First-principles data

- monoclinic Y₃ONS₂ [C2/m], F_O, defect formation energy minimized over growth conditions: r2SCAN with HSE06 band edges (remark: further charges may be stable) formation energy E_f of the defect with charge 0 for a Fermi level at the top of the valence band 0.38 eV